pristine TiN(100), bis(cyclopentadienyl)ruthenium adsorbed on a full inhibitor layer of pyridine (bound by pyridine → C5H4N* + ½ H2; 4.5 per nm²), in-plane cell area 1.78 nm², pressure of the gas 10 Pa
functional: transition-state theory on rev-vdW-DF2//r2SCAN+rVV10
remark: not checked against measurements; with estimated vibrations
log10 θ_mol,eq (fractional, non-reactive) at 250 °C: -8.0

methyl-terminated amorphous SiO2 with residual OH (2.8 Si-CH3 and 1.4 OH per nm²), a model of SiOCH, MoOCl4 adsorbed, in-plane cell area 1.45 nm², pressure of the gas 10 Pa
functional: transition-state theory on r2SCAN+rVV10
remark: not checked against measurements; one patch of a glass that a learned potential made; the slab may have a lower form
log10 θ_mol,eq (fractional, non-reactive) at 250 °C: -6.7

amorphous HfO2 surface with an OH density of 6.7 nm⁻², HfI4 adsorbed on a full inhibitor layer of acetylacetone (enol) (bound by Hacac + OH* → C5H7O2* + H2O; 3.3 per nm²), less one molecule per cell,, in-plane cell area 1.19 nm², pressure of the gas 10 Pa
functional: transition-state theory on optB88-vdW//r2SCAN+rVV10
remark: not checked against measurements; one patch of a glass that a learned potential made; with estimated vibrations
log10 θ_mol,eq (fractional, non-reactive) at 250 °C: -1.9

amorphous Si3N4 with 4.3 NH2 and 4.3 NH per nm², butanethiol adsorbed, 1.16 nm² cell, gas at 10 Pa
functional: transition-state theory on rev-vdW-DF2//r2SCAN+rVV10
remark: not checked against measurements; one patch of a glass that a learned potential made; the slab has a lower form
log10 θ_mol,eq (fractional, non-reactive) at 250 °C: -7.1

clean (0001) surface of ruthenium, H2O adsorbed on a full inhibitor layer of ethanol (bound by EtOH → C2H5O* + ½ H2; 5.7 per nm²), in-plane cell area 1.57 nm², pressure of the gas 10 Pa
functional: transition-state theory on r2SCAN+rVV10
remark: this method missed its lab check on layers' densities and losses; includes a rearrangement of the surface
log10 θ_mol,eq (fractional, non-reactive) at 250 °C: -6.9

clean (111) surface of copper, phenol adsorbed, in-plane cell area 0.88 nm², pressure of the gas 10 Pa
functional: transition-state theory on optB88-vdW//r2SCAN+rVV10
remark: not checked against measurements
log10 θ_mol,eq (fractional, non-reactive) at 250 °C: -5.6

bare W(110), Si2Cl6 adsorbed, 1.13 nm² cell, gas at 10 Pa
functional: transition-state theory on rev-vdW-DF2//r2SCAN+rVV10
remark: this method missed its lab check on desorption; a lower, reacted state exists
log10 θ_mol,eq (fractional, non-reactive) at 250 °C: -7.5

amorphous Al2O3 surface with an OH density of 7.2 nm⁻², 2,2,6,6-tetramethyl-3,5-heptanedione (enol) adsorbed, in-plane cell area 2.22 nm², pressure of the gas 10 Pa
functional: transition-state theory on ωB97M-V//r2SCAN+rVV10
remark: not checked against measurements; one patch of a glass that a learned potential made; the slab has a lower form
log10 θ_mol,eq (fractional, non-reactive) at 250 °C: -0.7

clean (110) surface of molybdenum, MoO2Cl2 adsorbed on a full inhibitor layer of trimethylamine (bound by NMe3 → C3H8N* + ½ H2; 3.3 per nm²), less one molecule per cell,, in-plane cell area 1.54 nm², pressure of the gas 10 Pa
functional: transition-state theory on r2SCAN+rVV10
remark: not checked against measurements; a better pose may have been missed; its electronic state is in doubt; with estimated vibrations
log10 θ_mol,eq (fractional, non-reactive) at 400 °C: 0.0

model of the native oxide film on cobalt, wurtzite CoO(0001) with bridging OH at a surface density of 5.7 nm⁻², H2 adsorbed on a full inhibitor layer of acetylacetone (enol) (bound by Hacac + OH* → C5H7O2* + H2O; 2.8 per nm²), in-plane cell area 1.40 nm², pressure of the gas 10 Pa
functional: transition-state theory on optB88-vdW//r2SCAN+rVV10
remark: r2SCAN+rVV10 missed its lab check on layers' densities and losses; this method nearly closes the oxide's gap
log10 θ_mol,eq (fractional, non-reactive) at 250 °C: -7.8

amorphous Si2N2O (1.7 NH2/nm², 3.4 OH/nm², 3.4 NH/nm²), AsH3 adsorbed, in-plane cell area 1.18 nm², pressure of the gas 10 Pa
functional: transition-state theory on rev-vdW-DF2//r2SCAN+rVV10
remark: not checked against measurements; one patch of a glass that a learned potential made; the slab has a lower form
log10 θ_mol,eq (fractional, non-reactive) at 250 °C: -8.8

bare Ge(100), with buckled dimers (p(2×2)), B2H6 adsorbed, 1.28 nm² cell, gas at 10 Pa
functional: transition-state theory on optB88-vdW//r2SCAN+rVV10
remark: not checked against measurements
log10 θ_mol,eq (fractional, non-reactive) at 250 °C: -7.3

bare (001) face of TiSi2 in the C54 structure (Strukturbericht notation), MoCl5 adsorbed on a full inhibitor layer of butylphosphonic acid (bound by BuPO3H2 → PC4H10O3* + H*; 3.8 per nm²), in-plane cell area 1.57 nm², pressure of the gas 10 Pa
functional: transition-state theory on optB88-vdW//r2SCAN+rVV10
remark: not checked against measurements; each molecule is taken to wait as the bound ion; the adsorbed precursor is ionized, so this holds only at about one per cell; the slab has a lower form; with estimated vibrations
log10 θ_mol,eq (fractional, non-reactive) at 400 °C: 0.0